Simulation summary

- gold silicide (AuSi₄) (Ccce): MS-PBEl formation energy from the elements 0.29 eV per atom
- SmSF (R3̄m): SevenNet-0 (machine-learned potential) formation energy from the elements -2.86 eV per atom
- Mo₂Ir intermetallic (Cmcm): N12 (remark: doubtful: it includes the strain energy of another functional's geometry) formation energy from the elements -0.08 eV per atom
- hafnium cobalt germanide (HfCoGe) (Pnma), under biaxial strain of -2.4% in the (001) plane: r2SCAN meta-GGA largest Co–ligand distance in the first coordination shell 2.483 angstrom, εzz (z normal to the (001) plane) 2.368 %
- yttrium rhodium boride (YRh₃B₂) (P6/mmm): r2SCAN meta-GGA electronic density of states near the Fermi level (within about 0.2 eV) 0.386 states/eV per atom, Hill-averaged shear modulus GH 115.9 GPa, aggregate Young's modulus Y (VRH) 296.5 GPa, C11 404.2 GPa, C12 116.8 GPa, C13 163.4 GPa
- FeZn₆Ga₆ intermetallic (C2/m): r2SCAN meta-GGA electronic density of states near the Fermi level (within about 0.4 eV) 0.375 states/eV per atom, spin polarization around the Fermi energy -23.69 %, highest spin moment of any atom 1.956 μ_B
- Sc₃TaCo₄ intermetallic (P4/mmm): SevenNet-0 (machine-learned potential) formation energy from the elements -0.39 eV per atom
- FeRu4In5 (P4/mmm): PBEsol+DMFT largest local d moment surviving at long times in the paramagnet 2.098 μ_B, maximum equal-time d-shell moment 2.453 μ_B
- Mg₃HfRh₈ intermetallic (P3m1): r2SCAN+rVV10+SOC formation energy from the elements -0.39 eV per atom
- K₅AuO₂Se (P4/mmm): DFT (PBEsol) mean atomic volume 27.8 Å3/atom
- L10 FeNi (P4/mmm), -1.2% uniaxial strain along [001]: DFT (PBEsol) calculated VBM–CBM gap 0.00 eV
- BeSnGe₂As₄ (I4̄2m): PET-MAD-S 1.6 (machine-learned potential) lowest Γ-point phonon frequency excluding acoustic modes (imaginary reported as negative) 65.38 cm⁻¹